## Ga₃SSe₂ [P3m1], at 8 GPa
HSE06+D3 results
volume per atom: 20.3 Å³ per atom

## Ca₂O₃Ta [Immm]
mBEEF results
volume per atom: 12.5 Å³ per atom

## Al7AsSb6 [I-4m2]
DFT (PBEsol) results
Hill shear modulus: 30.01 GPa
E_Hill: 76.36 GPa
elastic stiffness coefficient c11: 101.7 GPa
elastic stiffness coefficient c12: 24.37 GPa
elastic stiffness coefficient c13: 42.00 GPa

## AuCs₂Sb [Cmcm]
GW (G₀W₀@PBEsol) results
computed bandgap energy: 1.85 eV

## Mo2Ag3Co3 [Amm2], -1.5% uniaxial strain along [010]
DFT (PBEsol) results
magnetic moment per atom: 0.01 μ_B/atom

## Fe₄VW [F4̄3m]
DFT (r2SCAN) results
volume per atom: 12.5 Å³ per atom

## Se₇Y₅ [C2/m], on the lattice of Y5S7
DFT (r2SCAN) results
DOS within ~0.4 eV of E_F: 0.190 states/eV per atom

## CaH₆LuNa [P6̄], +0.8% biaxial strain in the (11-20) plane
MN15 results
computed minimum direct band gap: 6.536 eV

## Ag₂CoI₄ [P4̄2m], spins parallel
hybrid DFT (HSE06) results
computed bandgap energy: 2.63 eV

## Hg4ZnSe4Te [Imm2]
Stillinger-Weber (force field) results
Hill shear modulus: 19.43 GPa
E_Hill: 51.89 GPa
Hill-averaged Poisson ratio: 0.336
polycrystalline longitudinal sound velocity: 3.184 km/s
polycrystalline transverse sound velocity: 1.583 km/s
θ_D from elastic constants: 174.0 K

## La₃Mg₄Sr [P4/mmm]
PET-OMat-S (machine-learned potential) results
volume per atom: 32.4 Å³ per atom

## Pd₃Se₅Te [R3]
DFT-LDA results
DOS within ~0.2 eV of E_F: 0.421 states/eV per atom

## VSi₂ (vanadium disilicide) [Pnma]
DFT-LDA results
DOS within ~0.4 eV of E_F: 0.649 states/eV per atom

## H₅IrSr₂ [I4mm]
DFT-LDA results
θ_D from elastic constants: 322.3 K

## AlCr₂LuO₆ [R3]
DFT (r2SCAN) results
remark: doubtful
hole conductivity effective mass (directional harmonic mean): 4.989 m0

## PdPt2 [C2/m]
SG4 results
DOS within ~0.2 eV of E_F: 1.846 states/eV per atom

## CdMg₄S₆Sn [P2/m]
optB86b-vdW results
remark: doubtful: it includes the strain energy of another functional's geometry
formation energy from the elements: -1.26 eV/atom

## MoSe₆V₂ [P1], Cm order
HSE06+D3(BJ) results
DOS within ~0.4 eV of E_F: 0.216 states/eV per atom

## CrO₆W [P4/nmm]
PET-OMAD-S (machine-learned potential) results
Hill shear modulus: 46.24 GPa
E_Hill: 108.8 GPa
elastic stiffness coefficient c11: 231.9 GPa
elastic stiffness coefficient c12: 94.49 GPa
elastic stiffness coefficient c13: 35.74 GPa
elastic stiffness coefficient c33: 22.78 GPa

## AsBrSr₂ [R3̄m]
hybrid DFT (HSE06) results
volume per atom: 33.5 Å³ per atom

## Al₂LaLi₃ [P6/mmm], +1% uniaxial strain along [11-20]
sX-LDA results
computed bandgap energy: 0.00 eV

## alpha-magnesium sesquicarbide
PBEsol+D3 results
formation energy from the elements: 0.28 eV/atom
lab value: formation enthalpy 79.5 kJ/mol (298 K)

## HfTiAg10 [I4/mmm], +1% uniaxial strain along [001], other dimensions held
MACE-MPA-0 (machine-learned potential) results
strain energy: 0.607 meV per atom
uniaxial tensile stress (negative in compression): 1.055 GPa

## Cu4NiCd [P4/mmm]
MACE-MPA-0 (machine-learned potential) results
remark: doubtful: it relaxed to a cell whose proportions differ from the given one's by over 8%
incompressibility: 116 GPa